Computed values

gaseous SeH(CF3)⁻, doublet, anion of: hydrido(trifluoromethyl)selenium; ωB97X-D3(BJ); zero-point energy 0.494 eV; lowest harmonic vibrational wavenumber 71 cm^-1; highest vibrational frequency in the harmonic approximation 2466 cm^-1
clean Ru(0001) surface, reaction AlH3(NMe3) → AlH2(NMe3)* + H* (AlH3(NMe3) = trihydrido(trimethylamine)aluminium) at a full inhibitor layer of aniline (bound by aniline → C6H6N* + ½ H2; 1.9 per nm²), lateral cell area: 1.57 nm²; r2SCAN+rVV10 (remark: not checked against measurements; no path to this product was searched); ΔE, separated reactants → adsorbed products -3.69 eV